First-principles data

[B2GP-PLYP-D3(BJ)//ωB97X-D3(BJ)] the gas-phase dissociative electron attachment e⁻ + CHFBrI → CFBrI⁻ + H (remark: not checked against measurements): thermochemical onset at 0 K = 1.62 eV
[CCSD(T)//ωB97X-D3(BJ)] appearance of F⁺ from gaseous GeF₃(NH₂) under electron impact (co-products: GeF₂(NH₂) + 2 e⁻) (remark: not checked against measurements): thermochemical onset at 0 K = 22.83 eV
[ωB97M-V//ωB97X-D3(BJ)] appearance of F⁺ from gaseous WHF₃ under electron impact (co-products: WHF₂ + 2 e⁻) (remark: not checked against measurements; a ground state's spin is unsure): thermochemical onset at 0 K = 23.03 eV
[r2SCAN-D4//ωB97X-D3(BJ)] gas-phase dissociative ionization e⁻ + TiCp2Me → TiCpMe + Cp⁺ + 2 e⁻ (remark: not checked against measurements): thermochemical onset at 0 K = 12.13 eV
[r2SCAN-D4//ωB97X-D3(BJ)] gas-phase dissociative electron attachment e⁻ + Ga(tBu) → Ga⁻ + tBu (remark: not checked against measurements; an atom's spin-orbit lowering may be too small): thermochemical onset at 0 K = 1.50 eV
[r2SCAN-D4//ωB97X-D3(BJ)] gas-phase DEA reaction IrFCl₂ + e⁻ → IrFCl⁻ + Cl (remark: not checked against measurements): thermochemical onset at 0 K = 0.09 eV
[B2GP-PLYP-D3(BJ)//ωB97X-D3(BJ)] gas-phase dissociative ionization e⁻ + HfCp(NMe2)3 → Hf(NMe2)3 + Cp⁺ + 2 e⁻ (remark: not checked against measurements): thermochemical onset at 0 K = 12.70 eV
[CCSD(T)//ωB97X-D3(BJ)] appearance of H⁺ from gaseous SO₂H₂ under electron impact (co-products: HSO₂ + 2 e⁻) (remark: not checked against measurements): thermochemical onset at 0 K = 16.61 eV
[PBE0-D3(BJ)//ωB97X-D3(BJ)] dissociative electron ionisation of an isolated IrOBr₄ molecule into IrOBr₃⁺, atomic bromine and 2 outgoing electrons (remark: not checked against measurements): thermochemical onset at 0 K = 10.42 eV
[PBE0-D3(BJ)//ωB97X-D3(BJ)] gas-phase SnCl₂⁺ production via e⁻ + SnCl₂(CO) → SnCl₂⁺ + CO + 2e⁻ (remark: not checked against measurements): thermochemical onset at 0 K = 10.05 eV
[PBE0-D3(BJ)//ωB97X-D3(BJ)] electron-attachment-induced cleavage of vapor-phase SnOF₂ into neutral SnOF and the atomic fluorine anion (remark: not checked against measurements): thermochemical onset at 0 K = 0.30 eV
[PBE0-D3(BJ)//ωB97X-D3(BJ)] the gas-phase ion-pair formation e⁻ + MoCp2(NH2)2 → MoCp2(NH2)⁺ + NH2⁻ + e⁻ (remark: not checked against measurements): thermochemical onset at 0 K = 6.62 eV